First-principles data

r²SCAN run on monoclinic Pd2GaSi (P2_1), (2 0 -1) slab finished: WF = 4.7 eV
r²SCAN+rVV10 run on Ba2NbO4 (I4/mmm), (001) surface finished: WF = 2.4 eV
r²SCAN run on monoclinic AcTaO4 (C2/c) finished: crystal density = 8.82 g/cm³, energy above the lowest-energy combination of other phases = 28 meV atom⁻¹, cohesion energy = 7.29 eV per atom
r²SCAN run on Rh2PtGe3 (Pnma), (111) surface finished: E_surf = 1.5 J m⁻²
r²SCAN run on monoclinic IrSiAsP (P2_1/c) finished: E_f = -0.5 eV per atom
r²SCAN+rVV10 run on SnSi9 (I-4m2) finished: E_f = 0.1 eV per atom
r²SCAN run on K2CdSnO4 (I-4), (100) surface finished: E_surf = 0.6 J m⁻²
r²SCAN run on triclinic Lu6Nb3C8 (P1) finished: E_f = -0.6 eV per atom